- In2SSe2 (C2/m), isolated sheet, 2-layer stack: r2SCAN+D3(BJ) electron affinity 4.6 eV